{"formula": "Ru(0001), with a quarter layer of O in hcp hollows (2×2)", "case": "surface O atom (bonded to Ru, and to Ti of the adsorbate; 0.9 Å above the adsorbate-free surface's top heavy atom) beside reacted TiI4 (split into ITi (on O and Ru) and 3 × I (on Ru)), coverage 0.99 per nm²", "xc": "r²SCAN ΔSCF on r²SCAN+rVV10 geometries", "remark": "its lab check passed, but had no case like this; other products may be lower", "O 1s BE (vs. EF, one-point calibration to experiment) [eV]": 529.29}
{"formula": "reaction MoCp(CO)2(NO)(g) + 3 O2(g) → Mo(s) + 3 CO2(g) + HCN(g) + 3 CO(g) + 2 H2(g)", "xc": "r²SCAN+rVV10//rev-vdW-DF2", "remark": "this method missed its lab check, putting depositions too far uphill", "E_elec(products) − E_elec(reactants) [eV]": -8.57, "ΔG at 200 °C with each gas at 1 bar [eV]": -12.35, "ΔG at 300 °C with each gas at 1 bar [eV]": -13.03, "ΔG at 400 °C with each gas at 1 bar [eV]": -13.71}
{"formula": "amorphous Ga-Zn oxide (Ga:Zn = 1:5)", "case": "Zn atom (bonded to 4 O; 3.67 Å from the defect) at an O vacancy holding one H (charge +1; as H on metal; the missing O was bonded to 4 Zn; nearest metals Zn at 1.7 Å, Zn at 2.1 Å, Zn at 2.8 Å, Zn at 3.2 Å and Zn at 3.6 Å)", "xc": "r²SCAN", "remark": "not checked against measurements; a learned potential made the glass; includes a lasting rearrangement of the glass; without the cell's charged background, about 0.2 eV higher per unit of positive charge; with the core hole its sign may differ", "initial-state Zn 1s core-level binding energy shift relative to the Zn average in the defect-free film [eV]": -0.15, "Zn 1s binding energy shift without final-state effects, relative to the same atom in the absence of the defect [eV]": -0.04}
{"formula": "clean monoclinic HfO2(-111) surface", "case": "etch step *HfBr + HBr(g) → *HfBr-Br + H (on 1 O) (HBr splitting its H-Br bond; once the site has reacted with 1 HBr), A = 1.31 nm² per surface cell", "xc": "r²SCAN+rVV10", "remark": "not checked against measurements; the product isn't quite the equation's; the saddle may be that of another motion", "energy barrier of the back reaction from an intermediate [eV]": 0.70}
{"formula": "reactant complex of the gas-phase insertion NbH3Cp2 + SiH2 → NbH2(SiH3)Cp2", "case": "spin multiplicity 1", "xc": "PW6B95-D3(BJ)//ωB97X-D3(BJ)", "remark": "not checked against measurements", "enthalpy relative to the separated reactants at 298 K [kJ mol⁻¹]": -117.1}
{"formula": "Si substituting for Mo at the metastable form of the coincidence interface of tetragonal MoSi2(110) with O-terminated α-quartz SiO2(0001)", "case": "one antisite in an interface area of 1.59 nm², surface-cell ratio 9:7, relative rotation 19°, mismatch accommodated in SiO2 (4.4%, 4%)", "xc": "r²SCAN", "remark": "this method missed its lab check; an idealized interface, with no sites tried inside the SiO2; the partner has distorted; the clean interface may be only metastable; the host has moments that may be an artifact; the conductor would break within itself first; the fracture surfaces are metastable; the bare oxygen-rich face may have a lower form", "Rice–Wang ΔW_sep per antisite atom, antisite on the MoSi2 fracture surface (negative = embrittling) [eV]": -0.27, "change in work of separation normalised per unit area, antisite on the MoSi2 fracture surface [J/m2]": -0.03}
{"formula": "fourth transition state in the aqueous cleavage of the Ge-O bond of Ge(OH)F2-OGe(OH)3 (a cluster model of GeO2) by HF2⁻", "case": "3 further explicit waters, etchant at 1 mol/L, associative path; at this point: Ge-O breaks", "xc": "B3LYP-D4/C-PCM", "germanium–oxygen separation along the bond to the leaving group [Å]": 3.138, "magnitude of the imaginary vibrational frequency [cm⁻¹]": 41}
{"formula": "the reaction NH* → H* + N* on Al/Co-terminated CoAl(110)", "xc": "r²SCAN+rVV10//rev-vdW-DF2", "remark": "not checked against measurements; the slab's lower magnetic state isn't used", "reaction energy with each species adsorbed separately [eV]": -0.30}
{"formula": "the gas-phase ion-pair formation e⁻ + SnCl4(SMe2) → SnCl3(SMe2)⁺ + Cl⁻ + e⁻", "xc": "r²SCAN-D4//ωB97X-D3(BJ)", "remark": "not checked against measurements", "thermodynamic threshold energy at 0 K [eV]": 6.56}
{"formula": "diamond cubic Si", "sg": "Fd-3m", "case": "Ge-vacancy pair (Ge_{Si}–V_{Si}), charge +1, spin 1/2, about Cs symmetry, nucleus: Ge with 3 Si at 2.40 to 2.44 Å, part of the defect, 3.78 Å from the atom with the most spin", "xc": "DD-PBE0 on HSE06 geometries", "remark": "sensitive to the k-mesh", "Voronoi spin population of the atom [electrons]": 0.056}
{"formula": "aqueous cleavage of the Si-Si bond of SiH2(OH)-SiH2PH2 (a cluster model of phosphorus-doped silicon) by F⁻", "case": "3 additional explicit water molecules, 1 M etchant, associative mechanism", "xc": "r²SCAN-D4/SMD//B3LYP-D4", "remark": "this method missed its lab check", "effective activation Gibbs energy at 25 °C (maximum rise above the lowest preceding minimum, reactants included) [kJ mol⁻¹]": 49.6, "log10 of the per-bond transition state theory rate in s⁻¹ at 25 °C in 1 M etchant": 4.1}
{"formula": "Σ51 (551)[1-10] symmetric tilt grain boundary in rock-salt TiN", "xc": "r²SCAN", "remark": "not checked against measurements", "specific grain boundary energy [J/m2]": 2.156, "interface excess volume per area [Å]": 0.34}
{"formula": "wurtzite GaN", "sg": "P63mc", "case": "F-F pair (F_{N}–F_{i}), lowest-energy configuration for each charge state", "xc": "r²SCAN", "remark": "not checked against measurements", "relaxation volume of the defect with charge +1, electron chemical potential at the VBM [Å^3]": 13.2, "relaxation volume at charge +1, Fermi level at the bottom of the conduction band [Å^3]": 18.9, "linear strain dependence of the formation energy under in-plane biaxial tension on (001), defect charge +1, Fermi level pinned at the valence band edge [meV/%]": -301, "minimum ∂E_form/∂ε over orientations, uniaxial tension along [100] with lateral relaxation, charge state +1, Fermi level at Ev [meV/%]": -139, "maximum strain derivative of the defect formation energy over orientations, uniaxial tension along [100], charge state +1, Fermi level at the VBM [meV/%]": -81}
{"formula": "low-density a-InGaZnO4 model with ρ = 5.53 g·cm⁻³", "case": "O atom (bonded to 1 In, 1 Ga and 1 Zn at 1.84 to 2.04 Å), quenched sample no. 8, free of defects", "xc": "LAK on r²SCAN geometries", "remark": "such values missed their lab check; a learned potential made the glass", "C_Q(¹⁷O) [MHz]": 5.22}
{"formula": "the gas-phase dissociative ionization e⁻ + Co(NH2)2 → Co(NH2) + NH2⁺ + 2 e⁻", "xc": "PBE0-D3(BJ)//ωB97X-D3(BJ)", "remark": "not checked against measurements", "thermodynamic threshold energy at 0 K [eV]": 14.63}
{"formula": "isolated Mo adatom on Co(0001) covered with 0.25 ML of S", "xc": "transition-state theory on RPBE", "remark": "not checked against measurements; the added element's arrangement is assumed; the prefactor is assumed, and may be tenfold off", "Γ_hop per path in the easiest direction at 25 °C [s⁻¹]": 4.0, "Γ_hop per path in the easiest direction at 100 °C [s⁻¹]": 1400, "Γ_hop per path in the easiest direction at 250 °C [s⁻¹]": 1.2e+06, "Γ_hop per path in the easiest direction at 400 °C [s⁻¹]": 5.6e+07}
{"formula": "Rh(110)/wz-Al0.67Sc0.33N(0001)/Rh(110) heterostructure under short-circuit conditions", "case": "thickness 8 cation planes, cation-ordered alloy (zigzag chains of the less abundant cation), fcc-Rh strained in plane to the ferroelectric, atomically sharp interfaces, monodomain", "xc": "r²SCAN+rVV10", "remark": "not checked against measurements; the electrode is strained by up to 5.0%", "ratio of the out-of-plane polarization in the middle of the film to that of the bulk [%]": 94}
{"formula": "CaCu5-type SrPt5", "expt.": "a = 5.397, c = 4.364 Å (Cu5Ca type, X-ray diffraction)", "xc": "r²SCAN", "cell length a [Å]": 5.451, "lattice constant c [Å]": 4.357}
{"formula": "Co(CO)4 adsorbed on Si-terminated CoSi2(111)", "xc": "r²SCAN+rVV10//rev-vdW-DF2", "remark": "the same calculation in rev-vdW-DF2 missed its lab check on binding energies", "Gibbs adsorption energy within the harmonic approximation at 200 °C and 10 Pa [eV]": -0.55, "Gibbs adsorption energy within the harmonic approximation at 300 °C and 10 Pa [eV]": -0.24, "Gibbs adsorption energy within the harmonic approximation at 400 °C and 10 Pa [eV]": 0.06}
{"formula": "bare Cu(111)", "case": "reaction [C5H7O2]* + Hf(NMe2)4 → NMe2* + [C5H7O2]Hf(NMe2)3* (Hf(NMe2)4 = tetrakis(dimethylamido)hafnium) at a full inhibitor layer of acetylacetone (enol) (bound by Hacac → C5H7O2* + ½ H2; 2.7 per nm²), less one molecule per cell,, 1.48 nm² cell", "xc": "r²SCAN+rVV10", "remark": "not checked against measurements; from a constrained structure, not a true saddle", "energy of the transition state with respect to the separated reactants [eV]": -1.23, "activation energy Ea referenced to the adsorbed state [eV]": 0.03}
{"formula": "amorphous Ga-Zn oxide (Ga:Zn = 1:2)", "case": "O atom (bonded to 1 Ga and 2 Zn; to 1 Ga and 3 Zn without the defect; 3.16 Å from the defect) at interstitial H (charge -1; as a hydroxyl; nearest metals Ga at 2.3 Å, Zn at 2.3 Å, Zn at 2.4 Å, Zn at 2.6 Å and Zn at 2.7 Å)", "xc": "r²SCAN", "remark": "not checked against measurements; a learned potential made the glass; metals trap two of the electrons, and in HSE06 such forms are almost never as stable as charge +1; includes a lasting rearrangement of the glass; without the cell's charged background, about 0.2 eV higher per unit of positive charge; with the core hole its sign may differ", "initial-state O 1s core-level binding energy shift relative to the O average in the defect-free film [eV]": -0.54, "O 1s binding energy shift without final-state effects, relative to the same atom in the absence of the defect [eV]": -0.53}
{"formula": "4H-SiC", "case": "B-vacancy pair (B_{C}–V_{C}), lowest-energy configuration for each charge state", "xc": "r²SCAN", "remark": "not checked against measurements", "lowest principal elastic dipole moment at charge 0 (positive sign: defect expands the lattice) [eV]": -2.4, "intermediate principal elastic dipole component, charge 0 (sign convention: positive = expansive) [eV]": 3.1, "P1 in the 0 charge state (elastic dipole principal values ordered P1 ≥ P2 ≥ P3, positive for dilatation of the crystal) [eV]": 14.8}
{"formula": "the aqueous reaction HBr + Al(OH)2(OAl(OH)2(H2O))(H2O) → AlBr(OH)2(H2O) + Al(OH)3(H2O)", "case": "undissociated molecules at 1 mol/L in pure water, no explicit solvent", "xc": "ωB97M-V/SMD//B3LYP-D4", "remark": "checked against only a few measurements", "Gibbs free energy change for the reaction at 25 °C [kJ mol⁻¹]": -1.1, "ΔE_rxn (electronic) [kJ mol⁻¹]": 7.4}
{"formula": "orthorhombic TiSi", "sg": "Pnma", "case": "Si–vacancy pair on the Ti sublattice", "xc": "r²SCAN", "remark": "not checked against measurements; its lowest form is 2 × Ti vacancy plus Si interstitial; a lower path may exist; uses lower magnetic states in which it wasn't relaxed", "ΔVm (c axis) [Å^3]": 7.1, "harmonic TST attempt frequency (Vineyard) for hops along c [THz]": 7.2, "magnitude of the imaginary frequency at the saddle point along c [THz]": 1.8}